DFT (PBEsol) run on InAl2Co4Ge [No. 47] finished: energy of mixing from Co4Al3Ge and Co4In3Ge in the Pmmm structure = 34.95 meV/atom, Poisson's ratio (Hill average) = 0.295, longitudinal speed of sound in a polycrystal = 6.019 km/s, transverse speed of sound in a polycrystal = 3.247 km/s, elastic Debye temperature = 467.9 K